* amorphous-phase InGaZnO$_4$, H on metal at an O vacancy holding two H (charge 0): HSE06 on r2SCAN geometries (remark: such values missed their lab check, which had only other elements; a learned potential made the glass; some sites aren't minima in HSE06; some sites include a lasting rearrangement of the glass) size of the quadrupole coupling C_Q of ²H (mean over the 6 sites where it's bonded to 1 In and 1 Zn) 0.060 MHz, size of the quadrupole coupling C_Q of ²H (mean over the 5 sites where it's bonded to 2 Zn) 0.062 MHz